DFT results

bare Al(111), Cl atom (bonded to Hf; one of 2 alike) of intact adsorbed HfCl4, coverage 0.91 per nm²
functional: RPBE ΔSCF on r2SCAN+rVV10 geometries
remark: not checked against measurements
Cl 2p3/2 binding energy shift relative to Cl bonded to Hf in gas-phase HfCl4 (work function of the adsorbate-free surface added): -3.45 eV

Ge (space group Fd-3m), Ge primary knock-on atom (PKA), 144-atom simulation box at 0 K, one trajectory at recoil energy 13.1 eV, 4 bonded Ge neighbours, knock-on along [-1 -0.48 0.9] at 16° to the direction towards one of them, Ge atom 2.4 Å forward along the recoil axis and 0.7 Å off it
functional: r2SCAN molecular dynamics
PKA displacement at t = 6.87 fs: 0.40 Å
PKA displacement at t = 8.87 fs: 0.51 Å
PKA displacement at t = 13.22 fs: 0.73 Å
PKA displacement at t = 18.67 fs: 0.93 Å
PKA displacement at t = 28.16 fs: 1.09 Å
PKA displacement at t = 40.74 fs: 1.19 Å

AlN (space group P6_3mc), I_1 stacking fault on (0001), compressed by 3% perpendicular to the plane, with the work term for that constant stress included
functional: LDA on r2SCAN geometries
change in electron potential energy across the fault in the direction of the cation face: -0.396 eV

dissociative electron attachment to gas-phase ZnBrI yielding ZnI⁻ + Br
functional: CCSD(T)//ωB97X-D3(BJ)
remark: not checked against measurements
thermochemical reaction threshold ΔE(0 K): 1.54 eV

clean Ru(0001), tetrakis(ethylmethylamido)hafnium adsorbed on a full inhibitor layer of trimethoxy(propyl)silane (bound by Si(nPr)(OMe)3 → SiC6H15O3* + ½ H2; 1.9 per nm²), cell footprint 1.57 nm²
functional: r2SCAN+rVV10
min. d(H···H) between adsorbate and inhibitor: 2.24 Å
z(Hf, precursor) − z(top heavy atom, undisturbed layer): 2.3 Å
net charge of the adsorbed molecule by Bader charge analysis: 0.01 e

TaN (space group P-6m2), free-standing 0.92 nm diameter [2-1-10] nanowire, 18 atoms per repeat, as Ta9N9
functional: PBEsol on rescaled r2SCAN geometries
remark: this method missed its lab check on elements' work functions
electron work function: 4.50 eV

La4B2CI5 (space group C2/m), relaxed using the r2SCAN functional, b the shortest axis and a the longest
functional: GGA-PBEsol
remark: without dispersion, so weakly bound layers or chains may lie too far apart
mean Fermi velocity v_F: 4.85 ×10⁵ m/s

Ir single atom + V_S(top) in free-standing 1H-NbS2 monolayer
functional: rev-vdW-DF2
remark: the same calculation in r2SCAN+rVV10 missed its lab check
E_ads at the most favorable site, referenced to the isolated atom, positive for binding: 6.56 eV
energy at the penetration transition state, referenced to the free atom: -4.74 eV
most favorable site energy measured from bulk iridium: 1.15 eV
energy change on moving one Ir atom from the bulk to the transition state for crossing the sheet: 2.97 eV
relative energy of the deepest site (zero: adatom on pristine sheet): -0.64 eV
energy change from an adatom on the pristine sheet to the transition state for crossing the sheet: 1.18 eV

4H-SiC (space group P6_3mc), As-vacancy pair (AsSi–VC), hk configuration, Si(h) and C(k) sites, total magnetic moment 0 μ_B for q = +3 and 1 μ_B for q = +2
functional: HSE
remark: the pair isn't bound at some charges
ε(3+/2+) − E_v: 0.76 eV
E_c − ε(3+/2+): 2.38 eV

rupture of the silicon–oxygen bond of the low-k organosilicate model compound Si(CH3)(OH)2-OSiH3 by the combined action of H3PO4 and H3O⁺ in an aqueous medium, with 3 extra water molecules treated explicitly, 1 mol L⁻¹ preassembled etchant, via an associative pathway
functional: B3LYP-D4/C-PCM
remark: this method missed its lab check
Gibbs energy change at 25 °C on going from the structure at the foot of the ωB97M-V barrier to the one at its top: 73.0 kJ/mol

Al3Ru2 (space group I4/mmm), randomly distributed Al vacancies, Al-site fraction 10%, overall site fraction 6.0/100, no phonons, direction-averaged
functional: PBEsol + Kubo-Greenwood
remark: not checked against measurements
residual resistivity ρ_0: 92.6 μΩ-cm
residual electrical resistivity normalized by defect concentration: 15 μΩ cm per % of sites

the aqueous cleavage of the Si-N bond of Si(NH2)(OH)2-N(SiH3)2 (a cluster model of silicon nitride) by HF, 3 further explicit waters, etchant at 1 mol/L, an alternative to the lowest path found, associative path
functional: ωB97M-V/C-PCM//B3LYP-D4
remark: this method missed its lab check; ωB97M-V's Si-N barriers are far below those from measured etch rates
activation free energy at 25 °C (largest rise from the reactants or any earlier minimum): 77.2 kJ/mol

Si (space group Fd-3m), Si primary knock-on atom (PKA), 144-atom simulation box at 0 K, one trajectory at recoil energy 20.6 eV, 4 bonded Si neighbours, knock-on along [1 0.28 0.54] at 26° to the direction towards one of them, Si atom 2.1 Å forward along the recoil axis and 1.0 Å off it
functional: r2SCAN molecular dynamics
remark: from the last frame, without relaxing
number of surviving Si vacancies: 1
final count of defect atoms (interstitials + shifted atoms + antisites): 1
like-atom replacement count: 0.00
distance between the initial and final positions of the primary knock-on atom (PKA): 0.3 Å

CN(a) → C(a) + N(a) step on an Al3Ti(110) slab with Al termination
functional: RPBE//rev-vdW-DF2
remark: not checked against measurements
reaction energy E_rxn, non-interacting separate adsorbates: -0.23 eV

wurtzite AlN alloyed with Zn and Hf at 8.33% and 8.33% of the cation sites, respectively, zero pressure, one Al40Zn4Hf4N48 SQS
functional: GGA-PBEsol
c-axis longitudinal acoustic velocity with piezoelectric stiffening: 8.72 km/s

process LuBr2(g) + e⁻ → LuBr(g) + Br⁺(g) + 2e⁻
functional: CCSD(T)//ωB97X-D3(BJ)
remark: not checked against measurements
thermochemical reaction threshold ΔE(0 K): 15.39 eV

gas-phase reaction Sn(OSiMe3)4 → Sn(OSiMe3)3 + OSiMe3
functional: a collision-limit estimate on ωB97M-V//PBE0-D3(BJ)
remark: not checked against measurements
log10 of the upper-bound first-order rate constant (s⁻¹) in the high-pressure limit at 200 °C: -24.0
log10 of the upper-bound first-order rate constant (s⁻¹) in the high-pressure limit at 300 °C: -16.2
log10 of the upper-bound first-order rate constant (s⁻¹) in the high-pressure limit at 400 °C: -10.8

a-InGaZnO4 (low density, 4.75 g/cc), O atom (bonded to 2 In and 1 Ga; 3.20 Å from the defect) at an O vacancy holding one H (charge +1; as H on metal; the missing O was bonded to 3 In; nearest metals In at 2.0 Å, In at 2.2 Å, In at 2.3 Å, Ga at 3.2 Å and Zn at 3.6 Å)
functional: r²SCAN
remark: not checked against measurements; a learned potential made the glass; without the cell's charged background, about 0.2 eV higher per unit of positive charge; with the core hole its sign may differ
initial-state oxygen 1s core-electron binding energy minus its mean value in the film without defects: -0.36 eV
initial-state ΔBE(O 1s) vs. the same atom without the defect: 0.19 eV

gaseous CF3CCCF2
functional: ωB97M-V//ωB97X-D3(BJ)
remark: not checked against measurements
adiabatic electron affinity: 2.25 eV

PhSH adsorbed on β-Si3N4(0001) with 6.0 NH2 and 6.0 NH per nm², coverage 0.67 × 10¹⁴ cm⁻², molecular state
functional: RPBE-D3//r2SCAN+rVV10
remark: not checked against measurements
adsorption energy E_ads (negative = exothermic): -0.60 eV

(-201)-oriented freestanding β-Ga2O3 (C2/m) film 4 cation layers thick, 12.2 x 3.0 x 5.8 Å reference cell for hkl, uncovered surfaces
functional: HSE06 on r2SCAN+rVV10 geometries
remark: not checked against measurements; the film left that phase as it relaxed, and what it became depends on the search; the k-mesh can miss a band edge
VBM depth below the mean vacuum level of the two faces: 8.82 eV
mean electron affinity of the two faces: 4.45 eV
computed band-gap energy (counting any surface states): 4.4 eV

electron-impact fragmentation of GaF2 gas into the cation GaF⁺ and the atomic anion F⁻
functional: PBE0-D3(BJ)//ωB97X-D3(BJ)
remark: not checked against measurements
thermochemical reaction threshold ΔE(0 K): 10.15 eV

Si2Cl6 adsorbate on a clean TiO2(101) substrate (anatase phase), coverage 0.86 per nm², reacted: split into SiOCl3 (with O from the surface, unbound), Cl (on Ti) and SiCl2 (on O), 1 Si-Si and 1 Si-Cl bonds opened
functional: r2SCAN+rVV10
remark: not checked against measurements; electrons probably enter the slab's conduction band, so it's sensitive to the cell and method; other products may be lower
reactive chemisorption energy, gas-phase reference (negative = exothermic): -1.92 eV

a vacancy of Ti in amorphous Ti42Si8N50, mean over sites
functional: RPBE on r2SCAN geometries
remark: not checked against measurements; a learned potential made the glass; sites were chosen for an easy hop of the host's atom
vacancy formation energy relative to bulk Ti: 3.02 eV

SnCu3 (space group P6_3/mmc), J ⟂ [0001] within the (11-20) surface plane, single crystal, Fuchs-Sondheimer-type diffuse surfaces with p = 0
functional: r2SCAN + a Boltzmann size-effect model
remark: not checked against measurements; its bulk resistivity comes from a calculation that missed its lab check
295 K resistivity of a 5 nm-thick film: 18.5 μΩ-cm
295 K resistivity of a 10 nm-thick film: 13.0 μΩ-cm
295 K resistivity of a 20 nm-thick film: 10.1 μΩ-cm

pyrrole adsorbed on W(110), with half a layer of O in threefold hollows (2×1), coverage 0.88 × 10¹⁴ cm⁻², molecular state
functional: rev-vdW-DF2
remark: not checked against measurements
adsorption energy E_ads (negative = exothermic): -0.81 eV

non-crystalline In-Zn oxide of metal composition In:Zn = 5:1, O atom (bonded to 4 In; 2.67 Å from the defect) at an O vacancy holding one H (charge +1; as H on metal; the missing O was bonded to 3 In and 1 Zn; nearest metals In at 2.0 Å, Zn at 2.5 Å, In at 2.6 Å, In at 2.8 Å and In at 3.0 Å)
functional: r²SCAN
remark: such values missed their lab check; a learned potential made the glass
¹⁷O quadrupole coupling C_Q (eQV_zz/h): -2.42 MHz
EFG tensor asymmetry: 0.69

non-crystalline In-Ga oxide of metal composition In:Ga = 1:1, In atom (with a share of the trapped electrons; neighbours O at 2.06, 2.20, 2.32, 2.38 and 2.46 Å; nearest metal In at 2.96 Å; 2.99 Å from the defect) at interstitial H (charge -1; as a hydroxyl; nearest metals In at 2.4 Å, In at 2.5 Å, Ga at 2.8 Å, In at 2.9 Å and In at 3.0 Å)
functional: HSE06 ΔSCF on r2SCAN geometries
remark: not checked against measurements; a learned potential made the glass; it may ionize in a larger cell; metals trap two of the electrons, and in HSE06 such forms are almost never as stable as charge +1; includes a lasting rearrangement of the glass; without the cell's charged background, about 0.2 eV higher per unit of positive charge
indium 3d core-level binding energy minus its mean value in the film without defects: -0.78 eV

monoclinic HfO2, La-vacancy pair (LaHf–VO), 3-coordinate O site, mean O–Hf bond length 2.08 Å, spin-only moments 1 μB (charge +2) and 0 μB (charge +1)
functional: HISS
remark: the host itself traps this carrier about as well; this method missed its lab check
ε(2+/1+) − E_v: 0.63 eV
E_c − ε(2+/1+): 5.95 eV

decomposition of adsorbed CCHC(O)CHCC to adsorbed CCHC(O)CHC and adsorbed atomic carbon on the Rh(211) surface
functional: RPBE//rev-vdW-DF2
remark: not checked against measurements
reaction energy E_rxn, non-interacting separate adsorbates: -0.41 eV

m-ZrO2, Sc-H pair (Sc(Zr)–H(i)), charge 0, C1 symmetry, atom: the defect's H, with 1 O and 1 Sc as neighbours
functional: r²SCAN
bond angle θ(O-H-Sc): 73 degrees
d(H···O) to the closest acceptor that O–H points towards: 1.84 Å
D···A distance (O–H···O, nearest acceptor faced by the bond): 2.62 Å
∠O–H···O (nearest acceptor faced by O–H): 134 degrees

parallel bilayer of PtS2 in AbC CaB stacking, sites labeled bottom to top, uppercase for anions and lowercase for cations
functional: HSE06-D3(BJ) on r2SCAN+rVV10 geometries
remark: not checked against measurements; sensitive to the layer spacing, which this method didn't relax
bilayer energy minus that of the AbC AbC stacking sequence: 190.87 meV per unit cell